First-principles data

Sn3Si15Ge16Sb2 in Cm, monoclinic (middle dopant–dopant configuration) was studied in DFT (PBE), where its shortest distance between the two Sb atoms equals 5.475 Å.